Within HSE06, InAlS2 in C2/c is found to have a formation energy per atom of -0.9 eV per atom.

Within PBEsol, SrCa2Ga2As4 in C2/m is found to have a formation energy per atom of -0.8 eV per atom.